| formula | space group | case | theory | remark | result |
|---|---|---|---|---|---|
| wurtzite CdS (P6₃mc) in which I replaces 6.25% of the S atoms, a dopant density of 1.2×10²¹ cm⁻³ | - | periodic impurity array (q = 0), undoped r2SCAN+rVV10 latt. params., w/o SOC | HSE06 on r2SCAN geometries | not checked against measurements | cell volume times rms matrix element of the dopant potential between conduction states separated by 0.47 Å⁻¹ and lying 0.85 eV from the band edge 62 eV Å³ |
| monoclinic HfO2(-111) hydroxylated to 2.3 terminal OH/nm² and 2.3 bridging OH/nm², with 2.3 H2O/nm² | - | reaction O-H* + WF6 → O-WF5* + HF (first ligand exchange), 1.31 nm² surface cell | rev-vdW-DF2//r2SCAN+rVV10 | r2SCAN+rVV10 missed its lab check on barriers; a higher saddle may lie on the way | Ea (from the adsorbed state) 1.00 eV; E(TS) − E(separated reactants) -1.05 eV |
| a 5-atom Ag cluster on α-cristobalite SiO2(101) with 2.4 OSiMe3 and 2.4 OH per nm² | - | lowest form found, unreacted with the surface | rev-vdW-DF2 | the same calculation in r2SCAN+rVV10 missed its lab check; may include a change of the surface itself; an atom lies within the surface; the program warned about an electronic state; a cluster changed between flat and heaped in this method; the flat form isn't level | E/atom above the bulk metal 1.32 eV; binding energy per atom relative to free atoms (positive = bound) 1.44 eV; dissociation energy into adsorbed 3-atom and 2-atom clusters 1.24 eV |
| amorphous InGaZnO4 of low density (5.24 g/cm³) | - | O atom (neighbours Ga at 1.86 Å (which has 4 O), In at 2.19 Å (5 O), In at 2.33 Å (5 O), In at 2.36 Å (5 O)), defect-free, quenched sample 5, 1 eV broadening, energy scale calibrated to ZnO's measured peak | LAK with a full core hole on r2SCAN geometries | not checked against measurements; a learned potential made the glass | maximum cross-section σ_max of the 1st of 3 O K-edge absorption peaks 0.86 Mb; oxygen K-edge photoabsorption cross section at peak 2 of 3 0.86 Mb; O K-edge XAS peak height (absolute cross section, 3rd of 3 peaks) 0.84 Mb |
| reaction HI* → H* + I* on Ru(0001) precovered with 1.9 (MeCp) per nm² | - | 1.59 nm² surface supercell | r2SCAN+rVV10//rev-vdW-DF2 | the same calculation in rev-vdW-DF2 missed its lab check on clean surfaces' barriers; the clean surface's value is doubtful; the clean surface's cell may differ in width | ΔEa,app (covered − clean), with gas-phase reference states 0.23 eV |
| interstitial B near the interface of HfO2/SiO2 on Si(001) (model 2) | - | 0.0 Å into the amorphous SiO2 from interface 3, the second interface of SiO2 with HfO2, bonded to 2 O at charge +3, bonded to 2 Hf + 1 O at charge -1 | TASK | one site in one model; one charge is only metastable; includes a wider rearrangement of the stack; not converged with the cell's size; its depth differs with its charge; the same calculation in HSE06 missed its lab check | energy of the +3/+2 charge transition level above the valence-band maximum of silicon -0.25 eV |
| Si | - | nearest-neighbor Zn(Si)–Pt(Si) pair, charge -1, spin 1/2, about Cs symmetry, nucleus: Si with 1 Pt at 2.34 Å and 3 Si at 2.35 to 2.36 Å, 2.34 Å from the atom with the most spin | HSE | sensitive to the k-mesh; rough, as it's sensitive to the k-mesh; the isotropic part lacks core polarization | isotropic ²⁹Si hyperfine parameter A_iso -101 MHz; ²⁹Si dipolar hyperfine coupling T (A∥ = a_iso + 2T) -21.8 MHz |
| non-crystalline In-Zn oxide of metal composition In:Zn = 5:1 | - | O atom (bonded to 3 In and 1 Zn; 3.42 Å from the defect) at an O vacancy (charge +2; the missing O was bonded to 1 In and 2 Zn; nearest metals Zn at 2.0 Å, Zn at 2.1 Å, In at 2.3 Å, Zn at 3.2 Å and In at 3.6 Å) | r²SCAN | such values missed their lab check; a learned potential made the glass | C_Q (e²qQ/h) of ¹⁷O 3.26 MHz; EFG asymmetry parameter η 0.47 |
| Mo(PF3)6 adsorbed at 3.6 CH3 nm⁻² precoverage on the Si-terminated tetragonal MoSi2(112) surface | - | 1.65 nm² surface supercell | RPBE//rev-vdW-DF2 | the same calculation in rev-vdW-DF2 missed its lab check on clean surfaces | energy of adsorption (negative = exothermic) 0.35 eV; ΔE_ads relative to the clean surface (positive = weaker adsorption) 0.02 eV |
| alpha-Al2O3 | R-3c | Co on Al's site, net spin 3 μB at charge -1 and 2 μB at charge -2 | r²SCAN | such energies were too low in their lab check | vertical emission energy for radiative capture of an electron by the defect in charge state -1 0.36 eV; vertical optical ionization energy, electron to the conduction band, initial charge state -2 2.52 eV; vertical transition energy for radiative hole capture, initial charge state -2 4.63 eV; E_abs for hole photoemission to the valence band from q = -1 (vertical) 6.79 eV |
| the reaction Al(CH3)2Cl* → Al(CH3)Cl* + CH3* on Rh(100) | - | - | r2SCAN+rVV10//rev-vdW-DF2 | this method puts whole depositions too far uphill | ΔE_rxn (species adsorbed separately) -0.35 eV |
| amorphous In-Ga oxide (In:Ga = 1:2) | - | O atom (bonded to 3 Ga; 3.32 Å from the defect) at interstitial H (charge +1; as a hydroxyl; nearest metals Ga at 2.5 Å, Ga at 2.6 Å, Ga at 2.8 Å, Ga at 2.9 Å and In at 3.1 Å) | LAK on r2SCAN geometries | such values missed their lab check; a learned potential made the glass; includes a lasting rearrangement of the glass | C_Q (e²qQ/h) of ¹⁷O 5.64 MHz |